When antipolar orthorhombic (Pbca) Hf0.5Zr0.5O2 with Er on 6.25% of the cation sites and compensating vacancies on 1.56% of the O sites (clamped to the polar phase's (001) plane at +2% biaxial strain, in its own lowest orientation, one quasi-random Hf15Zr15Er2O63 cell) is calculated with DFT-r2SCAN (remark: not checked against measurements), the energy relative to the polar Pca21 film is -16.7 meV per formula unit.